amorphous In-Ga-Zn oxide (In:Ga:Zn = 4:2:3), In atom (bonded to 4 O at 2.04 to 2.15 Å), defect-free, quenched sample 4
functional: r²SCAN with semicore states
remark: such values missed their lab check, which had only other elements; a learned potential made the glass
quadrupole coupling constant C_Q of ¹¹⁵In: -230 MHz